Simulation summary

With DFT (r2SCAN), we obtain for Mg5Zr3 in Cmmm an average atomic basin volume of magnesium from Bader analysis of 11.0 Å³ and an average atomic basin volume of zirconium from Bader analysis of 41.6 Å³.

With DFT (r2SCAN), we obtain for MgEuH4 in Cmc2_1 an average atomic basin volume of europium from Bader analysis of 19.9 Å³, an average atomic basin volume of magnesium from Bader analysis of 5.7 Å³ and an average atomic basin volume of hydrogen from Bader analysis of 11.1 Å³.

Calculations on MgSbF5 in P2_1/c with DFT (r2SCAN) yield an average atomic basin volume of magnesium from Bader analysis of 4.6 Å³, an average atomic basin volume of antimony from Bader analysis of 17.6 Å³ and an average atomic basin volume of fluorine from Bader analysis of 14.7 Å³.

Calculations on Mg5Zn in P4/mmm with DFT (r2SCAN) yield an average atomic basin volume of magnesium from Bader analysis of 18.5 Å³ and an average atomic basin volume of zinc from Bader analysis of 32.8 Å³.